Calculations on a shorted capacitor of tetragonal (P4mm) BaTiO₃ (001) on SrO-ended SrRuO₃(001) and under SrO-ended SrMoO₃(001) (17 cation planes thick, ending in TiO2, cubic perovskite SrRuO3 and cubic perovskite SrMoO3 strained to fit the film, abrupt single-domain model, polarized away from the top interface) with RPBE on r²SCAN+rVV10 geometries (remark: the same calculation in HSE06 missed its lab check; sensitive to the k-mesh; sensitive to spin; a band edge is near the Fermi level in r2SCAN+rVV10, so carriers may spill into the film) yield an electron barrier Φe at the interface with negative bound polarization charge of 0.30 eV, an electron barrier Φe at the interface with positive bound polarization charge of 0.03 eV, a hole SBH at the interface on the tail side of the polarization vector of 1.61 eV and a p-type Schottky barrier with polarisation pointing towards the interface of 1.87 eV. With DFT (r2SCAN), we obtain for an O atom (bonded to 2 In and 1 Ga; 3.72 Å from the defect) at interstitial H (charge -1; as H on metal; nearest metals Ga at 1.5 Å, Ga at 2.4 Å, Ga at 2.8 Å, Ga at 3.1 Å and Ga at 3.3 Å) in a-InGaZnO (In:Ga:Zn = 2:3:1) (remark: such values missed their lab check; a learned potential made the glass; usually not the lowest form at this charge; includes a lasting rearrangement of the glass) a C_Q(¹⁷O) of 6.07 MHz and an electric field gradient asymmetry parameter of 0.55. Calculations on Na diffusing by the vacancy mechanism in trigonal Ta₂C (space group P-3m1) (occupying the Ta lattice site, associated with a missing Ta atom) with optB86b-vdW on r²SCAN geometries (remark: the same calculation in r2SCAN missed its lab check) yield an activation energy of diffusion at a fixed vacancy concentration of 2.56 eV. With r²SCAN+rVV10, we obtain for a free-standing HfO₂ slab (parent phase: polar orthorhombic Pca21, orientation: (011), cation layers: 8) (polar along c, 1 × (2 N in place of 3 O) on each face of the 37 Å² cell) (remark: not checked against measurements; the bare film is only metastable) a ΔIP vs. bare film (bulk VBM reference, mean of both surfaces) of 0.49 eV. With r²SCAN ΔSCF on r²SCAN+rVV10 geometries, we obtain for an O atom (in HO2; bonded to H and O, and to La of the surface; donating an H bond to O) of the adsorbed product of the step OH* + H2O2 → OOH* + H2O on hydroxylated hexagonal La2O3(0001), with 10.0 OH per nm² (coverage 0.83 per nm²) (remark: its lab check passed, but had no case like this; one of several forms of this termination; the surface is metastable, as it has a lower form; the product may have lower forms; a little less sure, as it converged slowly) a BE(O 1s) relative to E_vac of the surface prior to adsorption (single-line experimental calibration) of 536.39 eV. Calculations on an O atom (bonded to 2 In, 1 Ga and 1 Zn; 3.36 Å from the defect) at an O vacancy holding one H (charge +1; as H on metal; the missing O was bonded to 2 In, 1 Ga and 1 Zn; nearest metals Ga at 1.9 Å, In at 2.3 Å, Zn at 2.5 Å, In at 2.7 Å and In at 3.9 Å) in amorphous In-Ga-Zn oxide (In:Ga:Zn = 4:1:1) with HSE06 on r²SCAN geometries (remark: such values missed their lab check; a learned potential made the glass; the sign means little, as η is near 1) yield a C_Q(¹⁷O) of -1.67 MHz. With r²SCAN on r²SCAN+rVV10 geometries, we obtain for the reaction Na-O + H2 → Na-H + H-O of one molecule with one Na-O bond in non-crystalline Na₂Si₂O₅ (at one 2.34 Å bond picked for a low transition state and for a low product, with the attacked Na bonded to 4 O, and the leaving O to 1 Si and 3 Na at angles of 101°, 104° and 135° to the bond) (remark: the same calculation in r2SCAN+rVV10 missed its lab check on reaction energies; a learned potential made the glass; other bonds change too; the search is unsure in glasses with a metal; the attacked bond doesn't fully break) an energy of reaction from the separated gas molecule and glass, negative when energetically favored of 0.64 eV. Calculations on an O atom (bonded to 1 In and 2 Zn; 2.75 Å from the defect) at interstitial H (charge +1; as a hydroxyl; nearest metals Zn at 2.3 Å, Zn at 2.3 Å, Zn at 2.6 Å, In at 2.6 Å and In at 2.8 Å) in a-InZnO (In:Zn = 1:1) with LAK on r²SCAN geometries (remark: such values missed their lab check; a learned potential made the glass) yield a C_Q(¹⁷O) of -2.59 MHz. Calculations on diffusion of interstitial In in hafnon (HfSiO₄) (path: the lowest for long-range travel along one line, charge +1) with DFT (r2SCAN) (remark: a rival form or path lies close; not checked against measurements) yield a ΔP_min, lowest principal value of the transition-state elastic dipole tensor less the orientational average of the ground-state one (P > 0 for expansion) of -1.4 eV, a second-largest eigenvalue of the migration dipole tensor P_sad − ⟨Pgs⟩, ground state averaged over its orientations, positive sign for dilation of -0.4 eV and a highest principal value of the activation elastic dipole tensor (saddle point minus orientation-averaged ground state, positive for expansion) of 1.9 eV. With HISS, we obtain for the V_O + 2H defect close to the Al₂O₃/Ge(001) interface (0.4 Å into the amorphous Al₂O₃ from interface 1, the upper (001) face of germanium against Al₂O₃) (remark: one site in one model; one charge is only metastable; the same calculation in HSE06 missed its lab check) a trap energy ET − EV for the -1/-2 transition, referenced to the Ge valence band of 1.13 eV. Calculations on one C atom captured by the Ta monovacancy in trigonal Ta₂N (space group P-31m) (C in 5-fold Ta coordination, displaced host N, vacancy-formation cost included, C referenced to diamond, removed Ta to elemental Ta) with r²SCAN+rVV10 on rescaled r²SCAN geometries (remark: not checked against measurements) yield a solution energy E_sol excluding zero-point energy of 2.11 eV. Calculations on the band of the bend of NH bonded to Al and Hf (mixed with the Hf-N stretch of NH bonded to Al and Hf; the higher in wavenumber of 2 such; one mode per cell) at the reacting site after the step N-H* + HfCl4 → N-HfCl3* + HCl on saturated AlN(10-10) with one Al–NH₂ bond per topmost Al and one N–H bond per topmost N (computational cell 0.9 nm² in area) with rev-vdW-DF2 (remark: the product may have lower forms) yield a band position (harmonic approximation) of 975 cm⁻¹. With r²SCAN with HSE06 band edges, we obtain for an interstitial Pt atom (Ptᵢ) in LiNbO3-type LiTaO₃ (remark: a lower state may be missing; spin-orbit coupling matters here, and is left out; less sure for a partly filled d or f shell; an unsure finite-size correction; the host's gap is unsure; the guest may have taken a host atom's site) a transition level (4+/2+) above Ev of 3.17 eV and a transition level (4+/2+) below Ec of 2.27 eV. Calculations on the gas-phase reaction of IrCl(CO)₃ with Al(N(CH₃)₂)3 giving Ir(N(CH₃)₂)(CO)₃ and Al(N(CH₃)₂)2Cl by ligand exchange with collision-limit rate theory on r²SCAN-D4//ωB97X-D3(BJ) (remark: not checked against measurements; no saddle was found, and the real rate may be far lower; the pair may be trapped as a complex) yield a base-10 logarithm of an upper limit to the limiting high-pressure rate constant k∞ in cm³ molecule⁻¹ s⁻¹ at 100 °C of -9.7, a base-10 logarithm of an upper limit to the limiting high-pressure rate constant k∞ in cm³ molecule⁻¹ s⁻¹ at 200 °C of -9.6, a base-10 logarithm of an upper limit to the limiting high-pressure rate constant k∞ in cm³ molecule⁻¹ s⁻¹ at 300 °C of -9.6 and a base-10 logarithm of an upper limit to the limiting high-pressure rate constant k∞ in cm³ molecule⁻¹ s⁻¹ at 400 °C of -9.6. Calculations on the etch step (*O)SiF3 + SF4(g) → *OSF3 + SiF4(g) (SF4 breaking the last Si-O back bond; once the site has reacted with 1 HF) on α-quartz SiO₂(0001) surface with 9.7 geminal OH groups per nm² (simulation box with 1.44 nm² in-plane area) with r²SCAN+rVV10 (remark: this method missed its lab check on barriers; the saddle may be that of another motion) yield an activation barrier from an intermediate of 1.52 eV, a relative TS energy (separated reactants = 0) of 1.11 eV, an energy barrier for the reverse reaction, starting from an intermediate of 1.05 eV and an overall activation barrier including desorption (largest uphill energy difference from any state to a later one) of 1.52 eV. Calculations on a Ga atom (bonded to 4 O; 3.32 Å from the defect) at an O vacancy with one H 2.1 Å away (charge -1; as H on metal; the missing O was bonded to 1 Ga and 2 Zn; the metals nearest to the vacant site are Ga at 1.5 Å, Zn at 1.6 Å, Zn at 1.9 Å, Ga at 3.3 Å and Zn at 3.4 Å) in a-InGaZnO (In:Ga:Zn = 1:1:4) with HSE06 on r²SCAN geometries (remark: such values missed their lab check; a learned potential made the glass; it may ionize in a larger cell; metals trap two of the electrons, and in HSE06 such forms are almost never as stable as charge +1) yield a nuclear quadrupole coupling constant C_Q of ⁷¹Ga of -9.8 MHz.